DFT results

formula	symmetry	theory	calculated band gap [eV]
S5Sr4Zn	No. 139	hybrid DFT (HSE06)	2.49